Calculated properties

At the DFT (PBEsol) level, LiHf2Ge2 in P4/mbm shows a formation energy of -0.56 eV per atom.
According to r2SCAN meta-GGA, Hf6InSb in Pm-3 has a formation energy of -0.22 eV per atom.
According to r2SCAN+rVV10, HgZn2 in Fd-3m has a formation energy of 0.12 eV per atom.
According to r2SCAN+rVV10, Cd5P2I4 in Cm has a formation energy of -0.45 eV per atom.
At the r2SCAN meta-GGA level, In3SeS3 in I-43m shows a formation energy of -0.67 eV per atom.
At the r2SCAN+rVV10 level, MgGe2F6 in Pmn2_1 shows a formation energy of -2.76 eV per atom.
According to r2SCAN meta-GGA, BaTa2Si4O14 in Cmm2 has a formation energy of -3.12 eV per atom.
At the r2SCAN meta-GGA level, CaB2O4 in P63 shows a formation energy of -2.90 eV per atom. When CaB2O4 (Pbcn) is measured, the formation enthalpy is -2022.1 kJ/mol (298 K).
At the r2SCAN+rVV10 level, AgCuHgZnBr6 in P2221 shows a formation energy of -0.59 eV per atom.
At the r2SCAN+rVV10 level, LiIn2PTe2 in I-4m2 shows a formation energy of -0.59 eV per atom.
According to r2SCAN+U, Cr3BO6 in Pnma has a formation energy of -2.44 eV per atom.
According to DFT (PBEsol), Pd3Bi5Te in P3m1 has a formation energy of -0.28 eV per atom.
At the optB86b-vdW level, AgI in P6_3mc shows a formation energy of -0.18 eV per atom. As measured, AgI (phase not stated) has a formation enthalpy of -61.8 kJ/mol (298 K).
At the HSE06+D3 level, Ga2As2H2ICl in P3m1 shows a formation energy of -0.40 eV per atom.
At the r2SCAN meta-GGA level, B2 FeCo shows a formation energy of -0.22 eV per atom.
At the r2SCAN+rVV10 level, ZnSn7O8 in R3 shows a formation energy of -1.31 eV per atom.
At the HSE06+D3 level, CaTiGeO5 in C2/c shows a formation energy of -2.78 eV per atom.
At the r2SCAN meta-GGA level, Pb7Ti4Sn3O21 in R3 shows a formation energy of -2.11 eV per atom.
At the r2SCAN meta-GGA level, AlHf6N4 in P6_3/mmc shows a formation energy of -1.50 eV per atom.
According to HSE06 hybrid DFT, Cs2Tl8Al10HfGe9O40 in P-4 has a formation energy of -2.16 eV per atom.
According to r2SCAN meta-GGA, Ga2Ti2O7 in I4/m has a formation energy of -2.75 eV per atom.
At the r2SCAN meta-GGA level, Ti5Fe7Sb4 in P-43m shows a formation energy of -0.13 eV per atom.
According to r2SCAN meta-GGA, SrGaP in Pnma has a formation energy of -0.68 eV per atom.
According to r2SCAN+rVV10, Sm6Ni15Sb10 in P6_3/m has a formation energy of -0.64 eV per atom.